With r2SCAN on r2SCAN+rVV10 geometries, we obtain for a surface Pt atom (bonded to 9 Pt, and to O of the adsorbate; 0.1 Å above the adsorbate-free surface's top heavy atom; one of 3 alike) beside the adsorbed product of the step OH* → O* + H* (earlier: OH is adsorbed alone) on clean Pt(111) surface (adsorption density 0.94 nm⁻²) (remark: the program warned about the relaxation's electronic state; the product may have lower forms) a ground-state Bader charge of Pt of 0.21 e and a q_Bader(Pt) with the core hole (hole charge included) of 0.21 e.
With r2SCAN meta-GGA, we obtain for an extra Pt atom in amorphous W50Si20N30 (relaxed from the largest voids, mean over sites) (remark: a learned potential made the glass) an atoms-in-molecules (AIM) charge on Pt at the saddle of the easiest diffusion jump of -1.23 e, a Bader volume of Pt at the saddle point of the lowest-barrier hop of 20.6 Å3, a magnetic moment of Pt at the saddle point of the lowest-barrier hop of 0 μB and a dNN(Pt) at the saddle point of the lowest-barrier hop of 2.24 Å.
Calculations on a Pt atom (bonded to 3 C, and to 2 N of the surface) of adsorbed Pt(MeCp)Me3 (with a ligand detached from its metal) on clean AlN(10-10) (adsorption density 1.08 nm⁻²) with r2SCAN on r2SCAN+rVV10 geometries (remark: partly dissociated, with a bond stretched by over 18%) yield a ground-state Bader charge of Pt of 0.54 e, a q_Bader(Pt) with the core hole (hole charge included) of 0.51 e and a gain in QTAIM electron population of the adsorbate due to the core hole (exaggerates the charge transfer) of 0.38.
With r2SCAN meta-GGA, we obtain for amorphous NbN with one added Pt atom (largest-void insertion with ionic relaxation, mean of the per-site values) (remark: a learned potential made the glass) an atoms-in-molecules (AIM) charge on Pt at the saddle of the easiest diffusion jump of -0.82 e, a Bader volume of Pt at the saddle point of the lowest-barrier hop of 20.9 Å3, a magnetic moment of Pt at the saddle point of the lowest-barrier hop of 0 μB and a dNN(Pt) at the saddle point of the lowest-barrier hop of 2.22 Å.